HSE06 predicts that ordered Zn1.5Hg0.5GeTe4 (No. 5) (remark: doubtful: it includes the strain energy of another functional's geometry) has a mixing enthalpy with respect to I-4 Hg2GeTe4 and I-4 Zn2GeTe4 of -0.764 meV atom⁻¹.